GaAs (F-43m), in tension along [221], other stresses relaxed | DFT-r2SCAN (remark: not checked against measurements) | critical engineering strain εc at peak tensile stress 17.5 %
reaction Mo((CH3)3CN)2(N(CH3)2)2* → Mo((CH3)3CN)2(CH3NCH2)(N(CH3)2)* + H* on Mo(110) precovered with 11.4 Si per nm², surface cell area 1.75 nm² | harmonic transition-state theory on RPBE//rev-vdW-DF2 (remark: the barrier may be too high, as the path starts above the reactants' lowest state; may be too fast, as any rise to the separated fragments isn't counted) | log10 of the reaction probability per gas-surface collision at 300 °C -29.8
the (21-32) twin boundary in WC-type TaN | DFT-PBEsol (remark: not checked against measurements; the cut leaves faces that lie above the crystal's plain ones) | ideal work of separation 4.05 J m⁻²
amorphous SiO2 with 4.1 OH per nm², reaction O-H* + MoOCl4 → O-MoOCl3* + HCl at a full inhibitor layer of bis(dimethylamino)dimethylsilane (bound by SiMe2(NMe2)2 + H* → SiC4H12N* + C2H7N; 2.1 per nm²), 1.45 nm² cell, gas at 10 Pa | transition-state theory on r2SCAN+rVV10 (remark: not checked against measurements; one patch of a glass that a learned potential made; the adsorbed precursor is ionized, so this holds only at about one per cell; the slab has a lower form; with estimated vibrations) | Arrhenius activation energy of the surface reaction starting from the adsorbed state at 400 °C 1.01 eV | log10(ν / s⁻¹) of the reaction out of the adsorbed state at 400 °C 11.8 | log k (base 10, k in s⁻¹) for the surface reaction from the adsorbed state at 400 °C 4.2
H3O⁺-mediated Si–N bond hydrolysis in Si(OH)3–NHSi(CH3)3 (SiCN cluster model) in aqueous solution, extra explicit waters: 3, etchant: 1 M, mechanism: associative | r2SCAN-D4/SMD//B3LYP-D4 (remark: this method missed its lab check; the change with temperature is unreliable; ωB97M-V's Si-N barriers are far below those from measured etch rates) | log10 of the per-bond transition state theory rate in s⁻¹ at 80 °C in 1 M etchant 6.6 | log10 of the per-bond transition state theory rate in s⁻¹ at 160 °C in 1 M etchant 5.7
Si0.75Ge0.25(110)/SiO2 heterostructure with the Si0.75Ge0.25 epitaxially strained to Si, O atom (bonded to 2 Si at 1.64 Å with an angle of 149°; 2.5 Å from the defect's centre; 2.9 Å into the amorphous SiO2 from the interface) at an O vacancy (charge 0; 0.9 Å into the amorphous SiO2 from the interface) in a stack | HSE06 ΔSCF (remark: atoms' shifts narrowly missed their lab check; one small model of the interface) | ΔEB(O 1s) referenced to the average line position inside the a-SiO2 layer without the defect -0.42 eV
C (Fd-3m), Cl_C defect, charge +1, spin 1, about C2v symmetry, nucleus: C with 3 C at 1.48 Å and 1 Cl at 2.03 Å, with the most spin, mean of 2 alike | DFT-HSE06 | smallest-magnitude principal value of the ¹³C hyperfine tensor 24.1 MHz | ¹³C hyperfine tensor eigenvalue with the second-largest absolute value 24.6 MHz | largest-magnitude principal component of the carbon-13 HFC tensor 140 MHz | core-polarization correction to the ¹³C Fermi-contact hyperfine coupling -46.5 MHz
RuCl adsorbed on Ru/Si-terminated CsCl-type RuSi(110) | rev-vdW-DF2 (remark: this method missed its lab check) | formation energy E_f with respect to solid ruthenium and gaseous HCl and H2 0.28 eV
gaseous RhMeF2, name: difluoro(methyl)rhodium | ωB97M-V//ωB97X-D3(BJ) | energy change of the cation on relaxation from the neutral geometry -0.20 eV | energy of the optimised anion relative to the vertically formed anion -0.25 eV
clean AlN(10-10), N atom (bonded to N) of intact adsorbed N2, surface coverage 1.08 nm⁻² | r2SCAN+rVV10 | bonded N–N distance 1.09 angstrom | height relative to the topmost heavy atom of the surface before adsorption 2.9 angstrom
wurtzite Al0.75Sc0.25N with 16.7% La on the cation sublattice, (0001) film, biaxial strain ε = -2%, one quasi-random cation arrangement in an Al28Sc12La8N48 cell | r2SCAN+rVV10 (remark: not checked against measurements) | a-axis lattice constant 3.296 angstrom | unit-cell parameter c 5.314 angstrom
Si, S_Si–Se_Si, charge +2, atom: S with 3 Si at 2.28 to 2.29 Å, part of the defect | HSE06 ΔSCF on r2SCAN geometries (remark: such values missed their lab check, which had only other elements; one k-point can split like atoms by about 0.3 eV; less sure, as charge may have moved towards the hole) | S 2p XPS chemical shift vs. S on the Si site (q = 0) 0.59 eV
amorphous Ga-Zn oxide (Ga:Zn = 5:1), O atom (bonded to 3 Ga and 1 Zn at 1.90 to 2.03 Å), defect-free, quenched sample 1 | DFT-r2SCAN (remark: such values missed their lab check; a learned potential made the glass) | electric quadrupole coupling constant C_Q of the O-17 nucleus -1.66 MHz | electric-field-gradient (EFG) asymmetry η 0.72
orthorhombic HfO2(100) film on an amorphous SiO2 substrate, model's 38 O atoms bonded to three Hf in the orthorhombic HfO2 in a stack | PBEsol on HSE06 geometries (remark: atoms' shifts narrowly missed their lab check; one small model of the interface) | mean initial-state O 1s binding-energy shift (relative to the mean line inside the orthorhombic HfO2) -0.16 eV | lowest initial-state O 1s binding-energy shift (relative to the mean line inside the orthorhombic HfO2) -0.47 eV | highest initial-state O 1s binding-energy shift (relative to the mean line inside the orthorhombic HfO2) 0.17 eV
hydroxylated α-Al2O3(0001) slab carrying 15.3 bridging OH groups per square nanometer of surface, O atom (in C10H14IrO4; bonded to C and Ir; O-C 1.28 Å, O-Ir 1.99 Å; one of 2 alike) of the adsorbed product of the step O-H* + Ir(acac)3 → O-Ir(acac)2* + Hacac, surface coverage 0.73 nm⁻² | r2SCAN ΔSCF on r2SCAN+rVV10 geometries (remark: its lab check passed, but had no case like this; the product may have lower forms) | O 1s core ionization energy (relative to the vacuum level of the surface with no adsorbate, calibrated using one experimental peak) 536.40 eV | ΔBE(O 1s) vs. the substrate peak 2.16 eV | initial-state component of the O 1s binding energy shift with respect to the substrate line 2.53 eV | core-hole screening contribution to the O 1s BE shift relative to the substrate signal -0.37 eV
[TaCl2(OH)4]− in water, singlet state, octahedral geometry | ωB97M-V/SMD//B3LYP-D4 with 12 explicit outer waters | total IAO charge on the outer water molecules -0.05 e
wurtzite GaN with Sr on 8.33% of the cation sites and Ti on 8.33% of the cation sites, stress-free, one quasi-random Ga40Sr4Ti4N48 cell, single domain | r2SCAN+rVV10 | frozen-ion piezoelectric stress coefficient e33 -0.89 C/m2 | e33, ionic part 1.73 C/m2 | C33 at fixed internal atomic coordinates 403 GPa
fluorosilicate glass (SiOF) with 7% F (modelled as Si36F8O68), reaction Si-O + H2O → Si-OH + H-O of one molecule with one Si-O bond, at one 1.63 Å bond picked for a low transition state and for a low product, with the attacked Si bonded to 4 O, and the leaving O to 2 Si at an angle of 123° to the bond, in the product | r2SCAN+rVV10 (remark: the glass is a bond-switching model) | Bader effective charge of the Si being attacked 3.26 e | leaving O Bader charge -1.50 e | q_Bader(O of the molecule) -1.46 e | net atomic charge of the transferred H from Bader analysis 0.68 e
a-InGaZnO (In:Ga:Zn = 1:2:1), Zn atom (bonded to 4 O; 3.73 Å from the defect) at interstitial H (charge +1; as a hydroxyl; nearest metals Zn at 2.4 Å, In at 2.6 Å, In at 2.6 Å, Ga at 2.9 Å and Ga at 3.0 Å) | DFT-r2SCAN (remark: such values missed their lab check; a learned potential made the glass) | ⁶⁷Zn NMR quadrupolar coupling parameter C_Q -16.7 MHz | electric-field-gradient (EFG) asymmetry η 0.35
reaction Co(tmeda)(CH3)Cl* → Co(tmeda)Cl* + CH3* on Al/Co-terminated CoAl(110), tmeda: tetramethylethylenediamine | harmonic transition-state theory on r2SCAN+rVV10//rev-vdW-DF2 (remark: the same calculation in rev-vdW-DF2 missed its lab check on barriers; the energy of spin polarization is rev-vdW-DF2's; the slab's lower magnetic state isn't used) | log10(kf/s⁻¹) at 200 °C 12.4 | log10(kf/s⁻¹) at 300 °C 12.5 | log10(kf/s⁻¹) at 400 °C 12.6 | common logarithm of the rate constant of the back reaction in s⁻¹ per site, at 300 °C and unit coverages 5.1
a-InGaZnO (In:Ga:Zn = 2:1:1), O atom (neighbours Ga at 1.81 Å (which has 4 O), Zn at 1.93 Å (4 O), In at 2.12 Å (6 O)), quenched structure 4 without defects, reorganized into a lower-energy form, spectrum broadened by 1 eV, energy scale aligned using the measured ZnO peak | r2SCAN with half a core hole (remark: such values missed their lab check; a learned potential made the glass) | E_onset (O K-edge, σ = 0.25 Mb) 532.10 eV | E_centroid (O K-edge XAS, 528–548 eV) 538.73 eV | X-ray energy at which the O K-edge absorption has its only peak 534.9 eV
polar orthorhombic (Pca21) Hf0.5Zr0.5O2 with La on 3.12% of the cation sites, Y on 3.12% of the cation sites and compensating vacancies on 1.56% of the O sites, stress-free, one quasi-random Hf15Zr15LaYO63 cell | DFT (LDA) (remark: not checked against measurements) | mean high-frequency relative permittivity 5.28
clean Si(111)-2×2 adatom surface, neutral As atom on Si's site, 1.54 nm² surface cell | r2SCAN+rVV10 | mean length of the As atom's bonds to the host (in an adatom's place) 2.59 Å | mean length of the As atom's bonds to the host (in the top atomic layer (a site that bears an adatom)) 2.51 Å | mean length of the As atom's bonds to the host (in the top atomic layer (a threefold site)) 2.39 Å | average As–host bond length for As in the second atomic layer 2.45 angstrom | avg. As-host bond length (As in atomic layer 3) 2.38 angstrom | mean distance from arsenic in the sixth atomic layer to its bonded host neighbours 2.41 angstrom
the reactant complex of the gas-phase protolysis NbCl5 + CH3OH → Nb(CH3O)Cl4 + HCl, singlet | ωB97X-D3(BJ) | length of the Nb–Cl bond that is cleaved in the reaction 2.34 angstrom | Mayer bond order for the niobium–chlorine bond that undergoes cleavage in the reaction 1.04 | length of the H–O bond that is cleaved in the reaction 0.97 angstrom | Mayer bond order for the hydrogen–oxygen bond that undergoes cleavage in the reaction 0.93 | distance between the Nb and O atoms that become bonded in the reaction 2.29 angstrom | Nb-O Mayer bond order (bond formed by the reaction) 0.32
a-InGaZnO (In:Ga:Zn = 1:1:2), O atom (bonded to 1 In and 3 Zn; 2.96 Å from the defect) at interstitial H (charge -1; as H on metal; nearest metals Zn at 1.7 Å, Zn at 1.8 Å, Ga at 2.2 Å, Zn at 2.9 Å and Zn at 3.1 Å) | DFT-r2SCAN (remark: not checked against measurements; a learned potential made the glass; usually not the lowest form at this charge; includes a lasting rearrangement of the glass; without the cell's charged background, about 0.2 eV higher per unit of positive charge; with the core hole its sign may differ) | O 1s binding energy shift in the initial-state approximation, relative to the O mean in the pristine film -0.01 eV | initial-state contribution to the O 1s binding energy shift, referenced to the same atom with no defect present -0.13 eV
oxygen vacancy (V_O) in amorphous indium gallium zinc oxide with In:Ga:Zn = 3:1:1, sample #6 (168 atoms), Fermi level at the CBM, relative to ½O2 | HSE06 (relaxed in HSE06) (remark: a learned potential made the glass; not checked against measurements) | formation plus migration energy for long-range diffusion, from the lowest-energy site, charge state +2 3.44 eV
a-Si3N4 with 4.3 NH2/nm² and 4.3 NH/nm², MoO2Br2 adsorbed on a full inhibitor layer of acetic acid (bound by AcOH + NH2* → C2H3O2* + NH3; 4.3 per nm²), 1.16 nm² supercell | transition-state theory on optB88-vdW//r2SCAN+rVV10 (remark: not checked against measurements; one patch of a glass that a learned potential made; the slab has a lower form; with estimated vibrations) | Arrhenius activation energy Ea,des for desorption of the intact molecule, T = 400 °C 1.01 eV | log10(k_des/s⁻¹) for molecular desorption at 250 °C 7.9 | log10(k_des/s⁻¹) for molecular desorption at 400 °C 10.1 | log10(k_des/s⁻¹) for molecular desorption at 550 °C 11.5
gas-phase reaction BH2(OEt) → BH3 + MeCHO | PBE0-D3(BJ) (remark: not checked against measurements) | enthalpy of reaction at 298 K 225.6 kJ mol⁻¹ | ΔrS(298 K, 1 bar) 147 J/(mol K)
monoclinic HfO2 (P21/c), Ni_Hf defect, charge -2, spin 1, about C1 symmetry, nucleus: Hf with 7 O at 1.97 to 2.28 Å, 3.78 Å from the atom with the most spin | r2SCAN on HSE06 geometries | net spin within the atom's Voronoi cell 0.005 electrons
otherwise H-covered Ge(110), band of the umbrella of GeH3 bonded to Ge (one mode per cell) at the reacting site after the step GeH4(g) → GeH3* + H* (at two bonded surface atoms (bare Ge and bare Ge)), 1.4 nm² cell | r2SCAN+rVV10 (remark: the product may have lower forms) | wave number (harmonic) 768 cm⁻¹ | ν̃_harm with H replaced by ²H 551 cm⁻¹
amorphous InGaZnO4 of low density (5.53 g/cm³), Zn atom (bonded to 4 O at 1.95 to 1.99 Å), defect-free, quenched sample 8 | HSE06 on r2SCAN geometries (remark: such values missed their lab check; a learned potential made the glass) | ⁶⁷Zn NMR quadrupolar coupling parameter C_Q -14.8 MHz
intact O2 molecule in the interstitial space of amorphous In–Ga–Zn oxide (In/Ga/Zn = 2/1/2), adjacent to a void, where the charge 0 state is a triplet O2 molecule with no metal bound to either O, Fermi energy at the conduction band edge, relative to gaseous O2 | DFT-r2SCAN (remark: a learned potential made the glass; not checked against measurements, and a related check on crystals missed; without dispersion; one site in one model; in a larger cell the conduction band may take its electrons) | ΔEf (charge -2) 0.12 eV